Simulation summary

crystal	symmetry	theory	excess enthalpy over a mechanical mixture of P63mc ZnO and P63mc MgO [meV atom⁻¹]
ZnMg5O6	P31m	rigid-ion Morse (force field)	-0.375